Calculations on a two-dimensional structure of W2SeTe3 in Pm (1 monolayer) with r²SCAN-L (remark: doubtful: it includes the strain energy of another functional's geometry) yield a formation enthalpy of -0.21 eV atom⁻¹.
Calculations on Y_{Ca} in Ca2Pd3Al4Ge in P-4m2 (1-in-8 replacement) with r²SCAN yield a lattice parameter a of 4.215 Å, a cell parameter along the c axis of 10.66 Å, an average bond length at the dopant site (16 nearest neighbors) of 3.299 Å and a ΔV/V (per-atom volumes) of -0.482 %.
With GGA-PBEsol, we obtain for Cu2GeSTe2 in Imm2 a formation enthalpy of -0.13 eV atom⁻¹.
With MACE-MPA-0 (machine-learned potential), we obtain for SrCuZnGe2 in P4/nmm a VRH shear modulus G of 22.80 GPa, a Young's modulus (Voigt–Reuss–Hill average) of 60.60 GPa, an elastic tensor component C11 of 97.88 GPa, an elastic tensor component C12 of 27.16 GPa, an elastic tensor component C13 of 45.54 GPa and an elastic tensor component C33 of 102.1 GPa.